According to r2SCAN meta-GGA, a ZrO1.45N0.36/GaN stack (remark: a learned potential made the glass) has an insulator density of 5.311 g/cm³ and an insulator's optical permittivity of 5.245.
At the r2SCAN meta-GGA level, a Zn0.6Sc0.4O1.2/GaN stack (remark: a learned potential made the glass) shows an insulator density of 4.674 g/cm³ and an insulator's optical permittivity of 4.078.
At the r2SCAN meta-GGA level, a Zr0.6Mg0.4O1.6/GaN stack (remark: a learned potential made the glass) shows an insulator density of 4.557 g/cm³ and an insulator's optical permittivity of 3.911.
According to r2SCAN meta-GGA, amorphous Ga2O3 on monolayer MoTe2 (remark: a learned potential made the glass; this method failed its lab check) has an insulator density of 4.987 g/cm³ and an insulator's optical permittivity of 3.396.
According to r2SCAN meta-GGA, a La0.9Ti0.1O1.55/1L-WSe2 stack (remark: a learned potential made the glass; this method failed its lab check) has an insulator density of 6.003 g/cm³ and an insulator's optical permittivity of 4.311.
At the r2SCAN meta-GGA level, a SiO2/Ga2AsP stack (remark: a learned potential made the glass; this method failed its lab check) shows an insulator density of 2.308 g/cm³ and an insulator's optical permittivity of 2.179.
According to r2SCAN meta-GGA, a B0.5Hf0.5O1.07N0.46/GaN stack (remark: a learned potential made the glass) has an insulator density of 5.976 g/cm³ and an insulator's optical permittivity of 3.678.
At the r2SCAN meta-GGA level, a Si0.7Mg0.3O1.7/SiGe stack (remark: a learned potential made the glass; this method failed its lab check) shows an insulator density of 2.365 g/cm³ and an insulator's optical permittivity of 2.247.
According to r2SCAN meta-GGA, amorphous Be0.9Mg0.1O1 on GaN (remark: a learned potential made the glass) has an insulator density of 2.426 g/cm³ and an insulator's optical permittivity of 2.646.
According to r2SCAN meta-GGA, a Mg0.9Sm0.1O1.05/Si3Ge stack (remark: a learned potential made the glass; this method failed its lab check) has an insulator density of 3.702 g/cm³ and an insulator's optical permittivity of 3.087.
At the r2SCAN meta-GGA level, a Dy2Hf2O7/GaN stack (remark: a learned potential made the glass) shows an insulator density of 8.790 g/cm³ and an insulator's optical permittivity of 3.996.
At the r2SCAN meta-GGA level, a La0.8Si0.2O0.97N0.42/Si stack (remark: a learned potential made the glass; this method failed its lab check) shows an insulator density of 5.677 g/cm³ and an insulator's optical permittivity of 4.624.